{"formula": "Pt3NiTa6", "sg": "No. 38", "case": "under biaxial strain of -1.5% in the (100) plane", "xc": "PET-OMat-S (machine-learned potential)", "lowest zone-center optical phonon frequency (negative if imaginary) [1/cm]": 44.86}